Computed values

The (100) surface of tetragonal RuNiBaGe2 (I-4m2) (d_slab = 4.0 Å) was studied in HSE03 (remark: doubtful: it includes the strain energy of another functional's geometry), where its specific surface energy equals 1.17 J/m^2.
The (100) surface of orthorhombic ordered Sb2Se0.5Te2.5 (Imm2) (d_slab = 6.5 Å) was studied in SCAN+rVV10, where its work function φ equals 4.68 eV.
Within PBEsol, the (11-20) surface of rhombohedral Al4Cu3 (R3m) (d_slab = 6.8 Å) is found to have a work function φ of 4.29 eV.
Within PBEsol+SOC, neutral Li_Cu in monoclinic CuLi5O4 (C2/m) (calculated in a cell of 40 atoms) is found to have a total spin moment per cell of 2 Bohr magnetons, a maximum local spin moment of 0.357 Bohr magnetons and a maximum absolute site-resolved orbital moment m_orb of 0.001 Bohr magnetons.